First-principles data

r²SCAN run on CaAu2Zn (space group R-3m, #166) finished: Au–Zn nearest-neighbor distance = 2.67 Å, Ca–Au nearest-neighbor distance = 3.09 Å